- benzotriazole adsorbed on hydroxylated monoclinic HfO2(-111), with 2.3 terminal OH and 2.3 bridging OH per nm², coverage 0.76 per nm², intact: ωB97M-V//r2SCAN+rVV10 (remark: not checked against measurements) adsorption energy, defined as E(adsorbate/surface) − E(surface) − E(free adsorbate) -1.68 eV
- atomic F coadsorbed with 15.7 preadsorbed Si atoms per nm² on Ru(0001), simulation cell of 1.02 nm² in the surface plane: rev-vdW-DF2 (remark: this method missed its lab check on clean surfaces; the layer is metastable) energy of adsorption (negative = exothermic) -4.97 eV, change in adsorption energy relative to the clean surface (positive = weaker binding) -0.69 eV
- HI adsorption complex on clean Cu(111), not dissociated, surface concentration 1.14E14 cm-2: r2SCAN+rVV10 (remark: this method missed its lab check; at best metastable, as a reacted form is lower in r2SCAN+rVV10) adsorption energy, defined as E(adsorbate/surface) − E(surface) − E(free adsorbate) -0.44 eV
- CH3NC(CH3)NCH2 adsorbed on Ni(111): rev-vdW-DF2 (remark: this method missed its lab check) energy of adsorption (negative = exothermic) -2.60 eV, formation energy referenced to gas-phase CH4, NH3 and H2 3.54 eV
- SiH3(NiPr2) on Mo(110) precovered with 0.5 ML O in threefold hollow sites, (2×1) cell, not dissociated, surface concentration 0.89E14 cm-2: r2SCAN+rVV10 (remark: not checked against measurements; at best metastable, as a reacted form is lower in r2SCAN+rVV10) adsorption energy, defined as E(adsorbate/surface) − E(surface) − E(free adsorbate) -1.16 eV
- amorphous SiO2 with 2.1 OSiMe3 and 2.1 OH per nm², with adsorbed O2, not dissociated, surface concentration 0.69E14 cm-2: r2SCAN+rVV10 (remark: not checked against measurements; one small patch, and a learned potential made the glass; the surface is metastable, as it has a lower form; at best metastable, as a reacted form is lower in r2SCAN+rVV10) adsorption energy, defined as E(adsorbate/surface) − E(surface) − E(free adsorbate) -0.19 eV
- SiMe3(OMe) adsorbed on bare α-Al2O3(0001), not dissociated, surface concentration 0.73E14 cm-2: r2SCAN+rVV10 (remark: not checked against measurements; at best metastable, as a reacted form is lower in r2SCAN+rVV10) adsorption energy, defined as E(adsorbate/surface) − E(surface) − E(free adsorbate) -2.00 eV
- GaCl3 on β-Si3N4(0001) with surface coverages of 6.0 NH2/nm² and 6.0 NH/nm², not dissociated, surface concentration 0.67E14 cm-2: HSE06-D3//r2SCAN+rVV10 (remark: not checked against measurements; counts from the monomer, though the vapour can be largely dimers) adsorption energy, defined as E(adsorbate/surface) − E(surface) − E(free adsorbate) -2.23 eV
- further Cl atom added to Rh(111) with an existing Cl coverage of 6.0 atoms nm⁻², simulation cell of 1.01 nm² in the surface plane: RPBE//rev-vdW-DF2 (remark: the same calculation in rev-vdW-DF2 missed its lab check on clean surfaces) energy of adsorption (negative = exothermic) -2.36 eV, change in adsorption energy relative to the clean surface (positive = weaker binding) 0.59 eV
- c-CH2CH2CH2CH2CH2CH2/Co(0001): RPBE//rev-vdW-DF2 (remark: the same calculation in rev-vdW-DF2 missed its lab check) energy of adsorption (negative = exothermic) 0.38 eV, E_form using CH4 gas and H2 gas as references 5.10 eV
- EtCOOH adsorbed on bare α-MoO3(010), not dissociated, surface concentration 0.77E14 cm-2: rev-vdW-DF2//r2SCAN+rVV10 adsorption energy, defined as E(adsorbate/surface) − E(surface) − E(free adsorbate) -0.43 eV
- N adatom on a bare Cu2O(111) slab, adsorbate loading of 0.81 per nm²: r2SCAN+rVV10 (remark: not checked against measurements; distant slab atoms move, so it may depend on the cell's size; the surface is metastable, as it has a lower form) adsorption energy, defined as E(adsorbate/surface) − E(surface) − E(free adsorbate) -2.62 eV, binding energy relative to ½ N2 (negative = more stable than ½ N2) 2.17 eV
- ZnEt2 adsorbed on bare bixbyite Y2O3(111), not dissociated, surface concentration 0.52E14 cm-2: rev-vdW-DF2//r2SCAN+rVV10 (remark: not checked against measurements) adsorption energy, defined as E(adsorbate/surface) − E(surface) − E(free adsorbate) -1.44 eV
- SiH(NMe2)3 adsorbed on bare β-Ga2O3(010), not dissociated, surface concentration 0.73E14 cm-2: ωB97M-V//r2SCAN+rVV10 (remark: not checked against measurements; the surface is metastable, as it has a lower form; at best metastable, as a reacted form is lower in r2SCAN+rVV10) adsorption energy, defined as E(adsorbate/surface) − E(surface) − E(free adsorbate) -3.44 eV
- NH3 adsorbed on bare wurtzite ZnO(10-10), coverage 0.75 per nm², intact: HSE06-D3//r2SCAN+rVV10 adsorption energy, defined as E(adsorbate/surface) − E(surface) − E(free adsorbate) -1.40 eV
- EtCOOH adsorbed on hydroxylated anatase TiO2(001), with 4.7 terminal OH per nm², not dissociated, surface concentration 0.78E14 cm-2: RPBE-D3//r2SCAN+rVV10 (remark: not checked against measurements; the real surface's reconstruction is left out) adsorption energy, defined as E(adsorbate/surface) − E(surface) − E(free adsorbate) -0.57 eV